First-principles data

Ga2AlP2Sb in Imm2, No. 44 / MACE-MPA-0 (machine-learned potential) / Voigt–Reuss–Hill shear modulus 37.28 GPa / aggregate Young's modulus Y (VRH) 95.20 GPa / VRH Poisson's ratio 0.277 / empirical Vickers hardness estimate 5.629 GPa / longitudinal wave speed c_L in a polycrystal 5.410 km s⁻¹ / polycrystalline shear wave velocity 3.005 km s⁻¹
BaAgZn6 in P4/mmm, No. 123 / PET-OMat-S (machine-learned potential) / elastic stiffness c11 72.90 GPa / elastic stiffness c12 19.26 GPa / elastic stiffness c13 38.26 GPa / elastic stiffness c33 60.01 GPa / elastic stiffness c44 0.22 GPa
η-Ti3N2 in R-3m, No. 166 / MACE-MPA-0 (machine-learned potential) / bulk modulus 200 GPa
TiBiS2 in P-6m2, No. 187, shear strain of +1.8% between the [11-20] and [0001] directions / r²SCAN / wavenumber of the lowest-lying optical phonon at the Brillouin zone centre (negative if imaginary) 45.81 cm-1